non-crystalline Si₃N₄ with 4.3 surface NH₂ and 4.3 surface NH per square nanometer, Mo(CO)6 adsorbed on a full inhibitor layer of acetic acid (bound by AcOH + NH2* → C2H3O2* + NH3; 4.3 per nm²), 1.16 nm² supercell by r2SCAN+rVV10 (remark: one patch of a glass that a learned potential made; the slab has a lower form) => shortest distance from the molecule's O to the surface's H 2.19 Å, height of the precursor's Mo above the undisturbed layer's top heavy atom 1.9 Å, net Bader charge of the adsorbed molecule -0.02 e